Computed values

MgHg3As16 (space group P-1) / r²SCAN / density 6.01 g/cm³ / cohesive energy 2.48 eV/atom